| crystal | case | method | d_min(Cd–O), q = 0 [Å] | magnitude of the Cd displacement from its lattice site for defect charge 0 [Å] | d_min(Cd–O), q = -1 [Å] | magnitude of the Cd displacement from its lattice site for defect charge -1 [Å] | d_min(Cd–O), q = -2 [Å] | magnitude of the Cd displacement from its lattice site for defect charge -2 [Å] |
|---|---|---|---|---|---|---|---|---|
| zircon-type ZrSiO4 | Cd at the Zr position | r²SCAN | 2.15 | 0.23 | 2.21 | 0.04 | 2.22 | 0.00 |
| hafnon (HfSiO4) | Cd at the Hf position | r²SCAN | 2.15 | 0.23 | 2.20 | 0.05 | 2.22 | 0.00 |